DFT results

We ran hybrid DFT (HSE06) on SnSc₆Si₂Se₃ in C2/m and found that its calculated band gap in the presence of spin-orbit coupling is 0.00 eV.
When Y3CrPt12 in P4/mmm is calculated with DFT (r2SCAN), the calculated band gap in the presence of spin-orbit coupling is 0.00 eV.
We ran DFT (r2SCAN) on Sc₄Sb₂N in I4/mmm and found that its calculated band gap in the presence of spin-orbit coupling is 0.00 eV.
We ran DFT (r2SCAN) on Au₃Pd₂Am in P6/mmm and found that its calculated band gap in the presence of spin-orbit coupling is 0.00 eV.